r²SCAN run on ZrTiTa2Nb4Ge4 (space group Pmm2), on the lattice of ZrTiTa2V4Ge4 finished: average nearest-neighbor distance = 2.562 Å, avg. NN distance at the Nb site (8 neighbors) = 2.612 Å
HSE run on zinc blende ZnTe, +2.4% shear strain between [110] and [001] finished: average nearest-neighbor distance = 2.651 Å, shortest Te–neighbor distance in the first coordination shell = 2.651 Å, largest Te–ligand distance in the first coordination shell = 2.672 Å
GGA-PBEsol run on Cr3FeS4 (space group I-42m), on the lattice of Cu3FeS4 (remark: doubtful) finished: average nearest-neighbor distance = 2.177 Å, avg. NN distance at the Cr site (4 neighbors) = 2.244 Å
HSE06+D3 run on CB4Cl6O (space group R3m), +1.5% shear strain between [11-20] and [0001] finished: average nearest-neighbor distance = 1.613 Å, shortest C–neighbor distance in the first coordination shell = 1.132 Å, largest C–ligand distance in the first coordination shell = 1.132 Å
r²SCAN run on ZnCd4Se2Te3 (space group Cm), on the lattice of ZnHg4Se2Te3 finished: average nearest-neighbor distance = 2.669 Å, avg. NN distance at the Cd site (4 neighbors) = 2.783 Å
r²SCAN run on Ti3Sn (space group Pm-3m), +1.12% shear strain between [110] and [001] finished: average nearest-neighbor distance = 2.926 Å, shortest Ti–neighbor distance in the first coordination shell = 2.926 Å, largest Ti–ligand distance in the first coordination shell = 2.949 Å
GGA-PBEsol run on InGeSb (space group Cm), on the lattice of InSnSb finished: average nearest-neighbor distance = 2.884 Å, mean radius of the first coordination shell around the germanium site = 3.214 Å
r²SCAN run on BaSrZn2Sn2 (space group P-3m1), -2.4% biaxial strain in the (0001) plane, other dimensions held finished: average nearest-neighbor distance = 2.927 Å, shortest Zn–neighbor distance in the first coordination shell = 2.624 Å, largest Zn–ligand distance in the first coordination shell = 2.624 Å
r²SCAN run on Cu2SnO4 (space group C2/m), on the lattice of Cd2SnO4 finished: average nearest-neighbor distance = 1.938 Å, avg. NN distance at the Cu site (4 neighbors) = 2.027 Å
GGA-PBEsol run on Co4Ni5Pt (space group Amm2), +3.6% shear strain between [100] and [001] finished: average nearest-neighbor distance = 2.424 Å, shortest Pt–neighbor distance in the first coordination shell = 2.479 Å, largest Pt–ligand distance in the first coordination shell = 2.633 Å
r²SCAN run on NbV2O6 (space group P42/mnm), on the lattice of NbMo2O6 finished: average nearest-neighbor distance = 1.958 Å, avg. NN distance at the V site (6 neighbors) = 2.016 Å
GGA-PBEsol run on KH2PO3S (space group Cm), +3% biaxial strain in the (001) plane, other dimensions held finished: average nearest-neighbor distance = 1.513 Å, shortest H–neighbor distance in the first coordination shell = 1.045 Å, largest H–ligand distance in the first coordination shell = 1.045 Å
r²SCAN run on Sc4ZrNi5 (space group P4/mmm), +4.5% shear strain between [001] and [100] finished: average nearest-neighbor distance = 2.684 Å, shortest Zr–neighbor distance in the first coordination shell = 2.667 Å, largest Zr–ligand distance in the first coordination shell = 2.740 Å
r²SCAN run on Mg2B3 (space group C2/m), on the lattice of Mg2C3 (remark: doubtful: a control may not isolate what it is meant to, or may not be quite as described) finished: average nearest-neighbor distance = 1.934 Å, mean radius of the first coordination shell around the boron site = 1.683 Å
HSE run on Rb2TeCl4Br2 (space group I4/mmm), +1.6% uniaxial strain along [110], other dimensions held finished: average nearest-neighbor distance = 2.845 Å, shortest Te–neighbor distance in the first coordination shell = 2.533 Å, largest Te–ligand distance in the first coordination shell = 2.699 Å
GGA-PBEsol run on Mn2FeSn (space group P4/mmm), on the lattice of Mn2FeGe finished: average nearest-neighbor distance = 2.534 Å, avg. NN distance at the Sn site (12 neighbors) = 2.544 Å
r²SCAN run on Pd6In2SnSb (space group P-6m2), on the lattice of Ni6In2SnSb finished: average nearest-neighbor distance = 2.483 Å, avg. NN distance at the Pd site (11 neighbors) = 2.671 Å
GGA-PBEsol run on Ba2Pt (space group R-3m) (remark: doubtful) finished: average nearest-neighbor distance = 3.075 Å
GGA-PBEsol run on LuFeNO (space group P4/mmm), spins up-down-up-down finished: average nearest-neighbor distance = 2.144 Å
r²SCAN run on RuTi2O6 (space group P312), +1.5% biaxial strain in the (0001) plane, other dimensions held finished: average nearest-neighbor distance = 1.986 Å, shortest Ru–neighbor distance in the first coordination shell = 2.002 Å, largest Ru–ligand distance in the first coordination shell = 2.002 Å
GGA-PBEsol run on CrB-type manganese monoboride, +3% biaxial strain in the (001) plane, other dimensions held finished: average nearest-neighbor distance = 1.994 Å, shortest B–neighbor distance in the first coordination shell = 1.813 Å, largest B–ligand distance in the first coordination shell = 1.813 Å
r²SCAN run on Ta3Nb4Co6 (space group R-3m), +1.5% biaxial strain in the (0001) plane, other dimensions held finished: average nearest-neighbor distance = 2.547 Å, shortest Co–neighbor distance in the first coordination shell = 2.452 Å, largest Co–ligand distance in the first coordination shell = 3.041 Å
r²SCAN run on V4MoSi3 (space group I4/mcm), on the lattice of Nb4MoSi3 finished: average nearest-neighbor distance = 2.597 Å, avg. NN distance at the V site (15 neighbors) = 2.966 Å
r²SCAN run on La4FeCuCo2Ge8 (space group Cm), -4.5% biaxial strain in the (001) plane, other dimensions held finished: average nearest-neighbor distance = 2.508 Å, shortest La–neighbor distance in the first coordination shell = 3.075 Å, largest La–ligand distance in the first coordination shell = 3.690 Å
HSE run on SrCaTe4 (space group P4/nbm), +1.6% uniaxial strain along [110], other dimensions held finished: average nearest-neighbor distance = 2.981 Å, shortest Ca–neighbor distance in the first coordination shell = 3.331 Å, largest Ca–ligand distance in the first coordination shell = 3.352 Å
r2SCAN+rVV10 run on In4SeS2 (space group R-3m), on the lattice of Bi4SeS2 finished: average nearest-neighbor distance = 2.931 Å, mean radius of the first coordination shell around the indium site = 2.935 Å
GGA-PBEsol run on keatite (silicon dioxide) (space group P43212), +3.6% shear strain between [001] and [110] finished: average nearest-neighbor distance = 1.617 Å, shortest Si–neighbor distance in the first coordination shell = 1.612 Å, largest Si–ligand distance in the first coordination shell = 1.631 Å
r²SCAN run on HfNb2Si2C5 (space group R3m), -4.5% biaxial strain in the (0001) plane, other dimensions held finished: average nearest-neighbor distance = 1.925 Å, shortest C–neighbor distance in the first coordination shell = 1.819 Å, largest C–ligand distance in the first coordination shell = 2.165 Å
r²SCAN run on Zr3Ir2PdGaAl2 (space group Amm2), on the lattice of Ti3Ir2PdGaAl2 finished: average nearest-neighbor distance = 2.597 Å, avg. NN distance at the Zr site (13 neighbors) = 2.852 Å
r²SCAN run on LuYTl6 (space group P4/mmm), +4.5% shear strain between [100] and [001] finished: average nearest-neighbor distance = 3.248 Å, shortest Lu–neighbor distance in the first coordination shell = 3.236 Å, largest Lu–ligand distance in the first coordination shell = 3.391 Å
GGA-PBEsol run on C4H7I2NSe2 (space group Cc), on the lattice of C4H7I2NS2 finished: average nearest-neighbor distance = 1.441 Å, mean radius of the first coordination shell around the selenium site = 1.904 Å
r²SCAN run on Ba3HfMn2O9 (space group P-3m1), +3% shear strain between [0001] and [11-20] finished: average nearest-neighbor distance = 2.101 Å, shortest Ba–neighbor distance in the first coordination shell = 2.720 Å, largest Ba–ligand distance in the first coordination shell = 2.918 Å